Calculated properties

r²SCAN+SOC gives TaGe [Cmcm, no. 63] (remark: doubtful: it includes the strain energy of another functional's geometry) a formation energy per atom of -0.04 eV/atom. DFT (PBEsol) gives Cs2N3I [P4/mbm, no. 127] a formation energy per atom of -0.75 eV/atom. PET-OMat-S (machine-learned potential) predicts that VZn7 [Fm-3m] has a formation energy per atom of 0.00 eV/atom. DFT (PBEsol) gives In3Al2N3As2 [R3m, no. 160] a formation energy per atom of -0.11 eV/atom.